{"compound": "AgScSe2", "space_group": "P42/m", "method": "HSE", "mean atomic volume [Å³/atom]": 33.6}